Simulation summary

Task: estimate the HSE result for the (1 0 1) surface of MnFe2Ni3 [P4/mmm, No. 123] (7.2 Å thick film).
Answer: calculated band gap 0.00 eV

Q: What does HSEsol give for ZrMo4 [I4/m]?
A: The calculated band gap is 0.00 eV.

Task: estimate the GGA-PBEsol result for Mg2IrAl3 [P63/mmc, No. 194].
Answer: density of electronic states g(E) within roughly 0.4 eV on either side of the Fermi level 0.398 states/eV per atom, isotropic shear modulus μ (Hill approximation) 53.38 GPa, E_Hill 136.8 GPa, elastic modulus C11 157.9 GPa, elastic modulus C12 71.34 GPa and elastic modulus C13 67.62 GPa

Q: What does DFT-LDA give for the (0 1 0) surface of ZrCuSn [Pnma, No. 62] (4.3 Å thick film) (remark: doubtful: it includes the strain energy of another functional's geometry)?
A: The surface formation energy is 1.68 J/m².